DFT results

compound & space group & case & theory & remark & result \\
\hline
scandium monosilicide (ScSi) & Cmcm & complex of one Sc atom on an Si site and one Si vacancy & RPBE + transition-state theory with r²SCAN vibrations & the same calculation in r2SCAN missed its lab check on diffusion in compounds & log10 of the defect's own diffusion coefficient in cm²/s at 300 °C (along c) -16.7 \\
V_Cu at the fcc Cu(110) surface & - & bulk-terminated surface & RPBE + transition-state theory with r²SCAN vibrations & the same calculation in r2SCAN missed its lab check on pure metals' adatoms & log10 of the defect's own diffusion coefficient in cm²/s at 300 °C (along [-110]) -7.0; log10 of the surface mass-transport diffusivity δD in cm³/s at 100 °C (along [-110]) -20.8; log10 of the surface mass-transport diffusivity δD in cm³/s at 300 °C (along [-110]) -17.0; log10 of the surface mass-transport diffusivity δD in cm³/s at 400 °C (along [-110]) -16.0 \\
CuAl & C2/m & missing Al atom (VAl), cell_angle_beta 125 & RPBE + transition-state theory with r²SCAN vibrations & the same calculation in r2SCAN missed its lab check on diffusion in compounds; its lowest form is Cu vacancy plus Cu on Al's site & log10 of the defect's own diffusion coefficient in cm²/s at 300 °C (along b) -9.1 \\
vacant Al site on the (111) surface of cubic L12 Al3Zr with mixed Al/Zr termination & - & bulk-terminated surface & RPBE + transition-state theory with r²SCAN vibrations & the same calculation in r2SCAN missed its lab check on pure metals' adatoms & log10 of the defect's own diffusion coefficient in cm²/s at 300 °C -11.2; log10 of the surface mass-transport diffusivity δD in cm³/s at 100 °C (stoichiometric crystal) -45.8; log10 of the surface mass-transport diffusivity δD in cm³/s at 300 °C (stoichiometric crystal) -33.0; log10 of the surface mass-transport diffusivity δD in cm³/s at 400 °C (stoichiometric crystal) -29.5 \\
ZrAl & Cmcm & Zr self-interstitial (Zr_i) & r²SCAN + transition-state theory with r²SCAN vibrations & this method missed its lab check on diffusion in compounds; its lowest form is Zr on Al's site plus Al interstitial & log10 of the defect's own diffusion coefficient in cm²/s at 300 °C (along a) -13.4 \\
iridium (Ir) & Fm-3m & Ir vacancy pair & PBEsol + transition-state theory with r²SCAN vibrations & the same calculation in r2SCAN missed its lab check on diffusion in compounds, but not in pure metals & log10 of the defect's own diffusion coefficient in cm²/s at 300 °C -17.1 \\
Si adatom on the terminating Si layer of I4/mmm-phase Pt2Si(001) & - & most stable termination, unreconstructed & RPBE + transition-state theory with r²SCAN vibrations & the same calculation in r2SCAN missed its lab check on pure metals' adatoms; this ideal face wouldn't be stable in equilibrium & log10 of the defect's own diffusion coefficient in cm²/s at 300 °C -4.8; log10 of the surface mass-transport diffusivity δD in cm³/s at 100 °C (stoichiometric crystal) -37.5; log10 of the surface mass-transport diffusivity δD in cm³/s at 300 °C (stoichiometric crystal) -28.1; log10 of the surface mass-transport diffusivity δD in cm³/s at 400 °C (stoichiometric crystal) -25.5 \\
Rh2Si & Pnma & missing Si atom (VSi) & r²SCAN + transition-state theory with r²SCAN vibrations & this method missed its lab check on diffusion in compounds; a lower path may exist & log10 of the defect's own diffusion coefficient in cm²/s at 300 °C (along c) -27.9 \\
Al6Re & Cmcm & Al-Re divacancy & PBEsol + transition-state theory with r²SCAN vibrations & the same calculation in r2SCAN missed its lab check on diffusion in compounds; a lower path may exist; may depend on the cell's size & log10 of the defect's own diffusion coefficient in cm²/s at 300 °C (along a) -31.4 \\
Zr4Al3 & P6/mmm & Al self-interstitial (Al_i) & r²SCAN + transition-state theory with r²SCAN vibrations & this method missed its lab check on diffusion in compounds; a lower path may exist & log10 of the defect's own diffusion coefficient in cm²/s at 300 °C (along c) -11.3 \\
Pt2Al3 & P-3m1 & missing Pt atom (VPt) & PBEsol + transition-state theory with r²SCAN vibrations & the same calculation in r2SCAN missed its lab check on diffusion in compounds; a lower path may exist & log10 of the defect's own diffusion coefficient in cm²/s at 300 °C (along c) -26.9 \\
the Ni vacancy on Si-terminated MnP-type NiSi(011) & - & ideal cut, lowest-energy termination & PBEsol + transition-state theory with r²SCAN vibrations & the same calculation in r2SCAN missed its lab check on pure metals' adatoms; a lower path may exist & log10 of the defect's own diffusion coefficient in cm²/s at 300 °C (along [100]) -10.7; log10 of the surface mass-transport diffusivity δD in cm³/s at 100 °C (along [100], stoichiometric crystal) -33.1; log10 of the surface mass-transport diffusivity δD in cm³/s at 300 °C (along [100], stoichiometric crystal) -24.2; log10 of the surface mass-transport diffusivity δD in cm³/s at 400 °C (along [100], stoichiometric crystal) -21.7 \\
vanadium disilicide (VSi2) & P6_222 & vanadium self-interstitial & r²SCAN + transition-state theory with r²SCAN vibrations & this method missed its lab check on diffusion in compounds; a lower path may exist & log10 of the defect's own diffusion coefficient in cm²/s at 300 °C (in the basal plane) -13.9 \\
Al adatom on Ru2Al3(112) (Os2Al3 prototype, Al/Ru termination) & - & most stable termination, unreconstructed & PBEsol + transition-state theory with r²SCAN vibrations & the same calculation in r2SCAN missed its lab check on pure metals' adatoms; this ideal face wouldn't be stable in equilibrium; uses lower magnetic states in which it wasn't relaxed & log10 of the defect's own diffusion coefficient in cm²/s at 300 °C (along [-110]) -9.0 \\
Al vacancy on Al-terminated θ-CuAl2(001) & - & most stable termination, unreconstructed & PBEsol + transition-state theory with r²SCAN vibrations & the same calculation in r2SCAN missed its lab check on pure metals' adatoms & log10 of the defect's own diffusion coefficient in cm²/s at 300 °C -7.9; log10 of the surface mass-transport diffusivity δD in cm³/s at 100 °C (stoichiometric crystal) -28.3; log10 of the surface mass-transport diffusivity δD in cm³/s at 300 °C (stoichiometric crystal) -21.7; log10 of the surface mass-transport diffusivity δD in cm³/s at 400 °C (stoichiometric crystal) -19.9 \\
Ni5Al3 & Cmmm & Ni on Al's site paired with one Al vacancy, with the a axis shorter than b & r²SCAN + transition-state theory with r²SCAN vibrations & this method missed its lab check on diffusion in compounds; a lower path may exist; a lower form of the defect may exist & log10 of the defect's own diffusion coefficient in cm²/s at 300 °C (along a) -19.9 \\
dipalladium silicide (Pd2Si) & P-62m & complex of one Pd atom on an Si site and one Si vacancy & PBEsol + transition-state theory with r²SCAN vibrations & the same calculation in r2SCAN missed its lab check on diffusion in compounds; the vibrations may not be converged with the k-points; a lower path may exist; may not be converged with the cell's size; the crystal distorts easily, so it may depend on the cell; may be far off, as the crystal is nearly unstable; an unusually small prefactor, for which the harmonic approximation is untested & log10 of the defect's own diffusion coefficient in cm²/s at 300 °C (in the basal plane) -21.8 \\
the Al vacancy on fcc Al(210) & - & ideal cut & RPBE + transition-state theory with r²SCAN vibrations & the same calculation in r2SCAN missed its lab check on pure metals' adatoms; this ideal face wouldn't be stable in equilibrium & log10 of the defect's own diffusion coefficient in cm²/s at 300 °C (across [001]) -7.0 \\
hafnium monosilicide (HfSi) & Pnma & Hf self-interstitial (Hf_i) & r²SCAN + transition-state theory with r²SCAN vibrations & this method missed its lab check on diffusion in compounds; its lowest form is Hf on Si's site plus Si interstitial; a lower path may exist & log10 of the defect's own diffusion coefficient in cm²/s at 300 °C (along c) -17.8 \\
the Si vacancy on Ir/Si-terminated MnP-type IrSi(010) & - & ideal cut & r²SCAN + transition-state theory with r²SCAN vibrations & this method missed its lab check on pure metals' adatoms; the perfect crystal would probably distort at 0 K; a lower path may exist; this ideal face wouldn't be stable in equilibrium; the crystal distorts easily, so it may depend on the cell & log10 of the defect's own diffusion coefficient in cm²/s at 300 °C (across [100]) -13.5 \\
Al8Mo3 & C2/m & missing Al atom (VAl), cell_angle_beta 101 & r²SCAN + transition-state theory with r²SCAN vibrations & this method missed its lab check on diffusion in compounds; the path runs obliquely to this direction & log10 of the defect's own diffusion coefficient in cm²/s at 300 °C (along c) -12.8 \\
Al2Lu & Fd-3m & V_Al–V_Lu complex & PBEsol + transition-state theory with r²SCAN vibrations & the same calculation in r2SCAN missed its lab check on diffusion in compounds & log10 of the defect's own diffusion coefficient in cm²/s at 300 °C -8.8 \\
Mo vacancy on Mo/Si-terminated A15 Mo3Si(211) & - & most stable termination, unreconstructed & RPBE + transition-state theory with r²SCAN vibrations & the same calculation in r2SCAN missed its lab check on pure metals' adatoms; a lower path may exist; this ideal face wouldn't be stable in equilibrium & log10 of the defect's own diffusion coefficient in cm²/s at 300 °C (along [01-1]) -24.3; log10 of the surface mass-transport diffusivity δD in cm³/s at 100 °C (along [01-1], stoichiometric crystal) -51.3; log10 of the surface mass-transport diffusivity δD in cm³/s at 300 °C (along [01-1], stoichiometric crystal) -36.6; log10 of the surface mass-transport diffusivity δD in cm³/s at 400 °C (along [01-1], stoichiometric crystal) -32.5 \\
the Si adatom on Si-terminated C40 NbSi2(10-11) & - & top atoms shifted to the lowest form found in the cut's own cell & RPBE + transition-state theory with r²SCAN vibrations & the same calculation in r2SCAN missed its lab check on pure metals' adatoms; this form of the face wouldn't be stable in equilibrium & log10 of the defect's own diffusion coefficient in cm²/s at 300 °C (along [010]) -4.8 \\